First-principles data

1. third transition state in the aqueous cleavage of the Si-Si bond of SiH-Si across the dimer of a nine-atom cage cut from Si(100) and capped with H (a cluster model of silicon) by OH⁻, 3 further explicit waters, etchant at 1 mol/L, associative path; at this point: H transfer: B3LYP-D4/C-PCM Si–Si(leaving group) distance 3.952 Å, imaginary frequency (absolute value) 1295 cm^-1
2. the gas-phase dissociative ionization e⁻ + MoH2Cl2 → MoH2Cl + Cl⁺ + 2 e⁻: B2GP-PLYP-D3(BJ)//ωB97X-D3(BJ) (remark: not checked against measurements) 0 K thermochemical limit for the reaction 16.92 eV
3. α-quartz SiO2(0001) with 9.7 geminal silanols per nm², ordered monolayer of the silanetriol C12H28O3Si (O-H* + R-Si(OH)3 → O-Si(OH)2R* + H2O, R = dodecyl), 4.87 molecules per nm², 1 per cell: rev-vdW-DF2 (remark: this kind of calculation missed its lab check; such tilts were far too large; the silanes aren't cross-linked; includes a rearrangement of the surface) off-normal tilt of the molecular chains 36 °
4. amorphous TiO2 surface bearing 4.1 OH groups per nm², reaction MoCl5 → MoCl4* + Cl* at a full inhibitor layer of butanethiol (bound by BuSH + OH* → C4H9S* + H2O; 2.7 per nm²), 1.46 nm² periodic slab model: optB88-vdW//r²SCAN+rVV10 (remark: not checked against measurements; from a constrained structure, not a true saddle; one patch of a glass that a learned potential made) saddle-point energy relative to the isolated reactants -0.59 eV, energy barrier with respect to the adsorbed state 1.08 eV, change in transition-state energy due to the inhibitor (inhibited − uninhibited, most favorable site on each) 0.70 eV
5. amorphous HfO2 film on amorphous In3GaZn2O8, Zn atom (bonded to 3 O at 1.91 to 2.01 Å and 1 N at 2.07 Å; bonded to the added N; 1.4 Å into the amorphous In3GaZn2O8 from the interface) at N on O's site with added H (charge 0; 2.4 Å into the amorphous In3GaZn2O8 from the interface) in a stack: HSE06 ΔSCF (remark: atoms' shifts narrowly missed their lab check; one small model of the interface; a lower structure may be missing) Zn 2p chemical shift relative to the same atom in the absence of the defect 0.15 eV
6. amorphous In-Ga-O with In:Ga = 1:1, Ga atom (neighbours O at 1.84, 1.89, 1.95 and 1.97 Å; H at 1.64 Å; nearest metal Ga at 2.94 Å; 1.64 Å from the defect) at interstitial H (charge -1; as H on metal; nearest metals Ga at 1.6 Å, In at 1.8 Å, Ga at 3.3 Å, In at 3.3 Å and In at 3.5 Å): HSE06 ΔSCF on r²SCAN geometries (remark: not checked against measurements; a learned potential made the glass; usually not the lowest form at this charge; includes a lasting rearrangement of the glass; without the cell's charged background, about 0.2 eV higher per unit of positive charge) Ga 2p chemical shift in binding energy, referenced to the average of all Ga sites in the defect-free film -0.18 eV
7. gaseous BiOCl, name: chlorooxobismuth: r²SCAN-D4//ωB97X-D3(BJ) (remark: not checked against measurements) first vertical ionization energy 9.90 eV, adiabatic ionisation energy 9.50 eV, EA (vertical) 1.80 eV, adiabatic EA 2.11 eV, vertical detachment energy (VDE) of the anion 2.16 eV
8. loss of one F atom from adsorbed CF2C(O)CC(CF3)O to the surface, forming CF3C(O)CC(CF)O* and F*, on Al-terminated CuAl2(001) (θ phase): harmonic transition-state theory on r²SCAN+rVV10//rev-vdW-DF2 (remark: the same calculation in rev-vdW-DF2 missed its lab check on barriers; the surface itself rearranges) log10(k_f/s⁻¹) at 200 °C 10.2, log10(k_f/s⁻¹) at 300 °C 10.6, log10(k_f/s⁻¹) at 400 °C 11.0, log10 k_b (s⁻¹ per site, unit coverages) at 300 °C -6.6
9. gas-phase DEA channel Co(SiH3)(CO) + e⁻ → Co(CO) + SiH3⁻: ωB97M-V//ωB97X-D3(BJ) (remark: not checked against measurements; spin-contaminated) 0 K thermochemical limit for the reaction 1.36 eV
10. TiN(111), with a full layer of O in the places of the next N, in-plane supercell area: 0.93 nm2: rev-vdW-DF2//r²SCAN+rVV10 E_vac − E_F 5.81 eV
11. gaseous Mo(C2H4)(CO)2, name: dicarbonyl(ethylene)molybdenum: PBE0-D3(BJ)//ωB97X-D3(BJ) (remark: not checked against measurements) first vertical ionization energy 7.44 eV, EA (vertical) 0.96 eV, adiabatic EA 1.06 eV, vertical detachment energy (VDE) of the anion 1.75 eV
12. bare W(110) surface, methoxo(methyl)bis(methylcyclopentadienyl)hafnium adsorbed on a full inhibitor layer of bis(dimethylamino)dimethylsilane (bound by SiMe2(NMe2)2 → SiC4H12N* + C2H6N*; 1.3 per nm²), 1.48 nm² periodic slab model: transition-state theory on rev-vdW-DF2//r²SCAN+rVV10 (remark: not checked against measurements; with estimated vibrations) common logarithm of k_des in s⁻¹ for the molecularly adsorbed species leaving intact at 150 °C 12.1
13. beta-Si3N4 [P63/m], Rh on Si's site, net spin 0 μB at charge -3 and 1 μB at charge -4: HSE06 + one-dimensional multiphonon theory (remark: one charge is never the lowest (negative U); the spin is unsure; an unsure charge correction; the repulsion is overstated; such values missed their lab check badly, and real capture can be far faster) direct nonradiative multiphonon electron capture cross section at T = 300 K, initial charge state -3 5.1e-23 cm², direct nonradiative multiphonon electron capture cross section at T = 450 K, initial charge state -3 4.7e-22 cm², direct multiphonon rate coefficient for electron capture at T = 300 K into the defect with initial charge q = -3 7.1e-16 cm³/s, activation energy of the electron capture cross-section near 300 K, charge state -3 0.15 eV
14. gaseous Mo(PF3)2⁺, sextet, cation of: bis(trifluorophosphine)molybdenum: B2GP-PLYP-D3(BJ)//ωB97X-D3(BJ) (remark: a ground state's spin is unsure) electronic energy difference E(quartet) − E(sextet) 0.13 eV
15. substitutional P impurity at a lattice site 3.7 Å beneath the (110) surface of Cu: rev-vdW-DF2 perpendicular height of phosphorus measured from the outermost atoms of the clean surface -3.74 Å, off-site displacement of P 0.00 Å, minimum P–Cu interatomic distance 2.52 Å, QTAIM charge of P -0.43 e, maximum host-atom displacement Δr_max 0.07 Å
16. two-atom system of uncharged Hf and Ir in free space, lowest state found, referenced to the free atoms: scalar-relativistic PBE0 (remark: not checked against measurements) interatomic potential at 0.45 Å 7328.5 eV, interatomic potential at 0.5 Å 5150.2 eV, interatomic potential at 0.6 Å 2600.5 eV, interatomic potential at 0.7 Å 1404.4 eV, interatomic potential at 0.8 Å 792.8 eV, interatomic potential at 0.9 Å 458.9 eV